* CoHf3In2Zr3 (P-62m): PET-OMat-S (machine-learned potential) formation energy -0.23 eV per atom
* CGe7Si4 (Cm), neutral Si_Ge (site 5 of 7), 36-site supercell: r²SCAN density of states within about 0.4 eV of the Fermi level 0.063 states/eV per atom
* MoPd2Pt2W (Pmm2): PET-OMat-S (machine-learned potential) volume 15.3 Å³ per atom
* Ag4CuIn3(11-20) surface (P3m1), 7.7-Å-thick slab: r²SCAN (remark: doubtful) density of states within about 0.2 eV of the Fermi level 0.355 states/eV per atom
* CuLuO2 (P6_3/mmc): r2SCAN0 theoretical widest gap near the Fermi level 4.812 eV, theoretical gap between filled and empty levels 4.812 eV
* TaW4(1 0 0) surface (I4/m), 7.1-Å-thick slab: HSE (remark: doubtful: it includes the strain energy of another functional's geometry) surface energy 4.04 J/m²
* N2VY (P6_3/mmc), neutral v_Y, 32-site supercell: HSE theoretical gap between filled and empty levels 0.000 eV
* In5Sr(1 0 0) surface (Cmmm), 4.7-Å-thick slab: MACE-MPA-0 (machine-learned potential) surface energy 0.45 J/m²
* ordered Hg0.5Zn0.5S(11-20) surface (R3m), 4.0-Å-thick slab: LDA electron affinity 3.94 eV
* GeNiY (Pnma): HSE density of states within about 0.4 eV of the Fermi level 0.422 states/eV per atom
* chalcopyrite CuGaTe2 (I-42d), Cr substituting for Cu, 1 in 10: HSEsol theoretical widest gap near the Fermi level 1.159 eV, theoretical gap between filled and empty levels 1.159 eV, net spin moment of the cell 5 μB, largest spin moment on one atom 4.182 μB [experimental value: undoped CuGaTe2 (chalcopyrite, I-42d): band gap = 1.18 eV]
* Pd3RuSi4 (Pm): GGA-PBEsol volume 14.1 Å³ per atom